At the r²SCAN level, a vacancy–H defect pair (Va(O)–H(i)) in baddeleyite-type HfO2 (on the O site with 4 Hf neighbours at a mean 2.20 Å, net spin 1 μB at charge 0 and 0 μB at charge -1, in a metastable form at charge 0) (remark: one charge is never the lowest (negative U); one vibration describes it poorly; such values missed their lab check) shows a HR factor, q = 0, starting at the q = -1 geometry of 31, an effective phonon energy ħΩ in charge state 0, along the 0/-1 configuration coordinate of 47 meV and an effective phonon energy ħΩ in charge state -1, along the 0/-1 configuration coordinate of 40 meV.

At the r²SCAN level, a C–Cu defect pair (C(O)–Cu(i)) in alpha-quartz SiO2 (space group #154) (net spin 1 μB at charge +2 and 2 μB at charge +1) (remark: may be a broken-symmetry spin state; the spin is unsure; one vibration describes it poorly; such values missed their lab check) shows a HR factor, q = +2, starting at the q = +1 geometry of 39, an effective phonon energy ħΩ in charge state +2, along the +2/+1 configuration coordinate of 14 meV, a HR factor, q = +1, starting at the q = +2 geometry of 61, an effective phonon energy ħΩ in charge state +1, along the +2/+1 configuration coordinate of 12 meV and an emission bandwidth at 0 K for electron capture by a center of charge +2 of 0.52 eV.

At the HISS level, an Al substitutional on C (Al(C)) in 4H-SiC (on the quasi-cubic site of C, net spin 1 μB at charge +4 and 2 μB at charge +3) (remark: it has rearranged away from the named sites; the spin is unsure; one vibration describes it poorly; an unsure charge correction; such values missed their lab check) shows a HR factor, q = +4, starting at the q = +3 geometry of 29, an effective phonon energy ħΩ in charge state +4, along the +4/+3 configuration coordinate of 34 meV, a HR factor, q = +3, starting at the q = +4 geometry of 31, an effective phonon energy ħΩ in charge state +3, along the +4/+3 configuration coordinate of 33 meV and an emission bandwidth at 0 K for electron capture by a center of charge +4 of 0.26 eV.

At the DD-r2SCAN level, a C substitutional on O (C(O)) in monoclinic ZrO2 (space group #14) (on the O site with 4 Zr neighbours at a mean 2.21 Å, net spin 0 μB at charge 0 and 1 μB at charge -1, in a metastable form at charge 0) (remark: one charge is never the lowest (negative U); a lower electronic state was found; one vibration describes it poorly; from an extrapolated curve; such values missed their lab check) shows a HR factor, q = -1, starting at the q = 0 geometry of 100.